First-principles data

| Crystal | Method | Remark | Ru-Cl bond length within the adsorbate [Å] |
|---|---|---|---|
| RuCl(CO)3 adsorbed on Ru/Si-terminated CsCl-type RuSi(110) | rev-vdW-DF2 | some starts fell apart, so it may be short-lived | 2.48 |